Calculated properties

Task: estimate the HSE06 result for fourfold-coordinated N adjacent to Nb in a 5 nm HfO₂ film on 3 nm of SiO₂.
Answer: E_binding 0.807 eV